First-principles data

CuTa3 [Pm-3n], (211) slab
functional: r2SCAN
work function: 3.96 eV

Al2NiY [Cmcm], (170) slab, without spin polarization
functional: r2SCAN
work function: 3.18 eV